monoclinic ZrO₂, Nb(Zr)-Hᵢ pair, charge -1, spin 1/2, about C1 symmetry, nucleus: Nb with 1 H at 1.77 Å and 7 O at 2.08 to 2.34 Å, part of the defect and with the most spin | r²SCAN on HSE06 geometries (remark: transition-metal guests' couplings missed their lab check; the orbital term is left out, and may be large; in a test radical the isotropic part was over 25% off the all-electron value) | axial ⁹³Nb hyperfine coupling b (A∥ = a + 2b) -85.9 MHz